First-principles data

clean W(110) surface, MoCl5 adsorbed on a full inhibitor layer of p-toluidine (bound by toluidine → C7H8N* + ½ H2; 2.0 per nm²), less one molecule per cell,, 1.48 nm² cell
functional: r²SCAN+rVV10
minimum interatomic distance between Mo of the adsorbed molecule and W of the substrate surface: 2.75 Å
elevation of the precursor's Mo above the highest non-hydrogen atom of the undisturbed layer: -0.1 Å
Bader net charge of the adsorbate: -2.08 e